Calculated properties

DFT-LDA predicts that an isolated sheet of ordered W0.5Mo0.5O3 in Amm2, No. 38 (2 layers) has a cleaving energy of 0.41 J/m2.
rVV10 gives an isolated sheet of ordered Hf0.5Ti0.5Se2 in C2/m, No. 12 (3 layers) a cleaving energy of 0.43 J/m2.
rev-vdW-DF2 gives a sheet of 2H-NbS2 in P63/mmc (4 layers) a cleaving energy of 0.51 J/m2.
PBE+D3(BJ) predicts that a sheet of WSSe in P3m1 (3 layers) has a cleaving energy of 0.64 J/m2.
DFT-LDA predicts that an isolated sheet of FeSe in P4/nmm, No. 129 (2 layers) (remark: doubtful) has a cleaving energy of 0.39 J/m2.
r2SCAN+rVV10 predicts that an isolated sheet of ScInNb2S4Se4 in Cm, No. 8 (1 layer) has a cleaving energy of 0.32 J/m2.
PBE+rVV10L predicts that an isolated sheet of ordered SnS0.5Se0.5 in P21/m, No. 11 (2 layers) has a cleaving energy of 0.47 J/m2.
vdW-DF-cx predicts that a sheet of LaOI in P4/nmm (1 layer) has a cleaving energy of 0.30 J/m2.